Cs2Nb2Se5S (P2_1)
functional: r²SCAN+rVV10
magnetic moment: 0.0 Bohr magnetons per atom

AuSbTe (C2/c), gap: own, wavelength: 589, thickness: 500
functional: r²SCAN with independent particles and r²SCAN's gap, at long wavelengths
zero-frequency IPA refractive index n(0): 5.44
long-wavelength birefringence in the independent-particle approximation: 0.859